Calculated properties

| Compound | Symmetry | Case | Theory | Remark | Result |
|---|---|---|---|---|---|
| Mg2MoO5 | Cc | - | r2SCAN | - | ΔH_f -2.54 eV atom⁻¹ |
| La2 O4 Si1 | #14 | - | r2SCAN | - | ΔH_f -3.13 eV atom⁻¹ |
| Ba1 Bi1 Lu1 O6 Sr1 | #7 | - | r2SCANh | - | theoretical minimum direct band gap 3.61 eV; ρ 7.85 g/cc; formation energy ΔE_cp relative to the most competing phases 13 meV/atom |
| CaMnZnP2 | P2/m | - | HSE06 | - | theoretical minimum direct band gap 1.56 eV |
| ordered BaGe₀.₅Si₀.₅P₂ | #70 | - | r2SCAN | - | net spin moment 0.00 Bohr magnetons per atom |
| Ac1 Co1 O3 | #221 | - | r2SCAN+U | - | ρ 9.20 g/cc; formation energy ΔE_cp relative to the most competing phases -64 meV/atom; N(E_F) 0.11 per eV per atom |
| As1 Fe2 O5 | #15 | - | a study of an altermagnet's splitting in HSE06 (with r2SCAN+U's k-mesh correction) | from a coarse k-mesh | average altermagnetic spin splitting (HSE06) 0.140 eV |
| Co2 Ge1 O5 | #12 | - | r2SCAN+U | - | atomic volume 10.9 Å^3/atom |
| Fr2Te | P63/mmc | (11-22) surface | r2SCAN+rVV10 | may be polar | surface formation energy 0.34 J/m^2 |
| Pd2InF7 | P-1 | - | r2SCAN | - | ΔH_f -1.91 eV atom⁻¹ |
| Cu2 Ge1 Ni1 P4 | #31 | - | r2SCAN+rVV10 | - | ΔH_f -0.09 eV atom⁻¹ |
| Te1 Tm1 | #225 | - | r2SCAN | - | shear modulus 23.9 GPa; elastic modulus 65 GPa |
| (112) Cd5 Cu1 Pd6 surface | #71 | - | r2SCAN | - | surface formation energy 1.29 J/m^2 |
| (201) Fe1 Sc1 Si1 surface | #62 | - | r2SCAN | - | vacuum work function 3.88 eV |
| Bi1 F5 Sn1 | #5 | - | r2SCAN+rVV10 | - | ΔH_f -2.54 eV atom⁻¹ |
| Al1 Mg1 O4 V1 | #74 | - | r2SCAN | the magnetic order is undecided | maximum local magnetic moment 1.52 Bohr magnetons; net magnetization 0.00 T; min(E_non-FM) − E_FM -1 meV per magnetic atom |